Task: estimate the GGA-PBE result for Pb4S3Se [R-3m] (+4.5% shear strain between [1-100] and [0001]).
Answer: mean distance to the nearest neighbour 2.987 Å, shortest distance from S to its first shell of neighbours 2.976 Å and longest distance from S to its first shell of neighbours 3.076 Å

Task: estimate the GGA-PBEsol result for W2MoO9 [Cmmm] (-4.5% biaxial strain in the (001) plane, other dimensions held).
Answer: mean distance to the nearest neighbour 1.856 Å, shortest distance from W to its first shell of neighbours 1.849 Å and longest distance from W to its first shell of neighbours 1.901 Å

Q: What does r2SCAN meta-GGA give for HfGeO4 (hafnium germanate) [R-3m, rhombohedral] (at the lattice parameters of HfTiO4)?
A: The mean distance to the nearest neighbour is 2.083 Å and the mean distance from the Ge site to its 8 nearest neighbours is 2.095 Å.

Task: estimate the GGA-PBE result for Nb3N2 [R-3m] (+3% biaxial strain in the (0001) plane, other dimensions held).
Answer: mean distance to the nearest neighbour 2.211 Å, shortest distance from Nb to its first shell of neighbours 2.199 Å and longest distance from Nb to its first shell of neighbours 2.260 Å

Task: estimate the GGA-PBEsol result for an isolated sheet of MgGeSe3.
Answer: mean distance to the nearest neighbour 2.586 Å, height between the outermost atoms 6.471 Å, lattice constant a 3.664 Å and mean distance from the Mg site to its 6 nearest neighbours 2.727 Å

Q: What does r2SCAN meta-GGA give for Na4Ag4SeSTe2 [I4mm, tetragonal] (+3.6% (001) biaxial strain, out-of-plane dimension fixed)?
A: The mean distance to the nearest neighbour is 2.897 Å, the shortest distance from Ag to its first shell of neighbours is 2.735 Å and the longest distance from Ag to its first shell of neighbours is 3.275 Å.

Task: estimate the r2SCAN meta-GGA result for Ba3HfZr2O9 [Cmmm, orthorhombic] (at the lattice parameters of Ba3HfTi2O9).
Answer: mean distance to the nearest neighbour 2.190 Å and mean distance from the Zr site to its 6 nearest neighbours 2.033 Å

Task: estimate the GGA-PBE result for YAlGe [I41md, tetragonal] (at the lattice parameters of LaAlGe).
Answer: mean distance to the nearest neighbour 2.755 Å and mean distance from the Y site to its 12 nearest neighbours 3.320 Å

Task: estimate the GGA-PBEsol result for HfZrTi2Nb2N6 [P3m1, trigonal] (+2.4% (0001) biaxial strain, out-of-plane dimension fixed).
Answer: mean distance to the nearest neighbour 2.203 Å, shortest distance from Ti to its first shell of neighbours 2.140 Å and longest distance from Ti to its first shell of neighbours 2.232 Å

Q: What does rev-vdW-DF2 give for ordered Sb2Se0.5S0.5 [P-3m1, trigonal] (at the lattice parameters of Bi4SeS)?
A: The mean distance to the nearest neighbour is 2.886 Å and the mean distance from the Sb site to its 6 nearest neighbours is 3.148 Å.

Task: estimate the GGA-PBE result for MgGa2Se4 (magnesium gallium selenide) [I-42m, tetragonal] (at the lattice parameters of MnGa2Se4).
Answer: mean distance to the nearest neighbour 2.475 Å and mean distance from the Mg site to its 4 nearest neighbours 2.579 Å

Q: What does r2SCAN meta-GGA give for Cd2HgSeTe2 [P3m1, trigonal] (+1.5% (0001) biaxial strain, out-of-plane dimension fixed)?
A: The mean distance to the nearest neighbour is 2.776 Å, the shortest distance from Te to its first shell of neighbours is 2.845 Å and the longest distance from Te to its first shell of neighbours is 2.861 Å.